clean (111) surface of copper, surface Cu atom (bonded to 9 Cu, and to C and Ru of the adsorbate; 0.1 Å above the adsorbate-free surface's top heavy atom; one of 2 alike) beside reacted tricarbonyl(1,3-cyclohexadiene)ruthenium (split into C8H8O2Ru (on Cu) and CO (on Cu)), surface concentration Γ = 1.14 nm⁻² | PBEsol ΔSCF on r²SCAN+rVV10 geometries (remark: its lab check passed, but had no case like this; other products may be lower) | Fermi-referenced Cu 2p3/2 XPS binding energy calibrated to a single measured peak: 932.83 eV | copper 2p3/2 core-electron binding energy shift (ΔCEBE) from the same level in the substrate: 0.02 eV